Computed values

compound, functional, remark, log10 of the forward rate constant in site⁻¹ s⁻¹ at 200 °C and unit coverages, log10 of the forward rate constant in site⁻¹ s⁻¹ at 300 °C and unit coverages, log10 of the forward rate constant in site⁻¹ s⁻¹ at 400 °C and unit coverages
the reaction Ir(CH2CHCH2)(CO)3* + O* → Ir(CO)3* + CH2CH(CH2)O* on Ir(111), harmonic transition-state theory on rev-vdW-DF2, "this method missed its lab check on barriers; a bond is so stretched that an adsorbate may be little more than its pieces; a ligand is bound by another atom than usual; the saddle is only one stage's, and another may be higher; the barrier may be far too high, as the path may not begin at the reactant's lowest pose; DFT didn't follow the whole path", -13.6, -9.0, -5.7